Within PBEsol on HSE06 geometries, an O interstitial (O_i) in bixbyite Y2O3 (charge +1, spin 1/2, about C1 symmetry, nucleus: Y with 7 O at 2.18 to 2.33 Å, 2.31 Å from the atom with the most spin) (remark: the isotropic part lacks core polarization) is found to have a ⁸⁹Y isotropic hyperfine coupling constant of 1.82 MHz and an axial component b of the ⁸⁹Y hyperfine tensor (where A∥ = a + 2b) of 0.09 MHz.